Calculated properties

According to rev-vdW-DF2, Hf2S [#194] ((0001) plane strained biaxially by -0.75%) (remark: doubtful) has a DOS near E_F (about ±0.2 eV) of 0.492 states/eV per atom.
According to HSEsol, SnCu4Au [#216] has a DOS near E_F (about ±0.2 eV) of 0.303 states/eV per atom.
At the r2SCAN+SOC level, Ag6IrSc [#225] (lattice fixed to that of ScIrRh6) (remark: doubtful) shows a DOS near E_F (about ±0.2 eV) of 0.450 states/eV per atom.
At the LDA (VWN) level, GaIr2Mg [#123] shows a DOS near E_F (about ±0.2 eV) of 0.300 states/eV per atom and a Fermi velocity averaged over the Fermi surface of 8.169 10⁵ m/s.